{"formula": "AgBa2O6Sb", "sg": "No. 87", "xc": "r2SCAN shifted to the HSE06 gap", "index of refraction at 589 nm for light polarized perpendicular to the c-axis": 3.80, "refractive index along the c axis at 589 nm": 3.25}
{"formula": "SnTe4Tl2U", "sg": "No. 10", "xc": "r2SCAN+rVV10 shifted to the HSE06 gap", "n_b(589 nm)": 3.23, "RI at 589 nm (vibration direction 31° from a)": 4.12, "refractive index at 589 nm at 49° to the c axis": 4.18}
{"formula": "NaFeTiS3", "sg": "P21/m", "xc": "r2SCAN shifted to the HSE06 gap", "RI at 589 nm (vibration direction 23° from a)": 2.47, "n_b(589 nm)": 3.91, "refractive index at 589 nm at 43° to the c axis": 3.99}
{"formula": "F6KMn", "sg": "No. 2", "xc": "r2SCAN+U shifted to the HSE06 gap", "refractive index at 589 nm at 25° to the c axis": 2.17, "refractive index at 589 nm in a direction 12° from the b axis": 2.86, "RI at 589 nm (vibration direction 15° from a)": 3.06}
{"formula": "Co3FeMgO8", "sg": "No. 12", "xc": "r2SCAN+U shifted to the HSE06 gap", "n(589 nm, E ⊥ ab)": 2.26, "refractive index along the a axis at 589 nm": 2.86, "n_b(589 nm)": 2.91}
{"formula": "ordered Ba0.5Sr0.5NiO3", "sg": "No. 187", "xc": "r2SCAN+U shifted to the HSE06 gap", "index of refraction at 589 nm for light polarized perpendicular to the c-axis": 2.43, "refractive index along the c axis at 589 nm": 2.75}
{"formula": "BaSn2S3", "sg": "C2/c", "xc": "r2SCAN+rVV10 shifted to the HSE06 gap", "RI at 589 nm (vibration direction 22° from a)": 3.33, "n_b(589 nm)": 3.57, "refractive index at 589 nm at 41° to the c axis": 3.90}
{"formula": "C14H26N4O8S", "sg": "P1", "xc": "r2SCAN+rVV10 shifted to the HSE06 gap", "refractive index at 589 nm at 38° to the c axis": 1.56, "RI at 589 nm (vibration direction 15° from a)": 1.60, "refractive index at 589 nm in a direction 26° from the b axis": 1.61}